* 4H-SiC (P63mc), N on C's site next to interstitial N, 4H polytype, charge +1, spin 1/2, on the quasi-cubic site of C, about Cs symmetry, nucleus: Si with 2 N at 1.67 to 1.85 Å and 2 C at 1.86 Å, 2.45 Å from the atom with the most spin: r2SCAN on HSE06 geometries (remark: the isotropic part lacks core polarization) Fermi-contact hyperfine coupling a for silicon-29 -106 MHz, anisotropic part b of the silicon-29 hyperfine interaction (where A∥ = a + 2b) -3.57 MHz
* diamond cubic Si (Fd-3m), interstitial Cr, charge +1, spin 5/2, about Td symmetry, nucleus: Si with 4 Si at 2.35 to 2.42 Å and 1 Cr at 2.75 Å, 2.75 Å from the atom with the most spin, mean of 6 alike: HSE06 (remark: the isotropic part lacks core polarization) Fermi-contact hyperfine coupling a for silicon-29 1.26 MHz, anisotropic part b of the silicon-29 hyperfine interaction (where A∥ = a + 2b) -1.44 MHz
* beta-Si3N4 (P63/m), O on N's site, charge -2, spin 1/2, on the N site with 3 Si at a mean 1.74 Å, about C1 symmetry, nucleus: Si with 4 N at 1.73 to 1.74 Å, 3.1 Å from the atom with the most spin: HSE06 (remark: this charge is never the stable one; the isotropic part lacks core polarization) Fermi-contact hyperfine coupling a for silicon-29 -58.9 MHz, anisotropic part b of the silicon-29 hyperfine interaction (where A∥ = a + 2b) -3.06 MHz
* α-quartz silica, O_{i}-H_{i} complex, charge 0, spin 1/2, about C1 symmetry, nucleus: Si with 4 O at 1.60 to 1.64 Å, 2.68 Å from the atom with the most spin: DD-PBE0 on HSE06 geometries (remark: the isotropic part lacks core polarization) Fermi-contact hyperfine coupling a for silicon-29 6.77 MHz, anisotropic part b of the silicon-29 hyperfine interaction (where A∥ = a + 2b) -0.64 MHz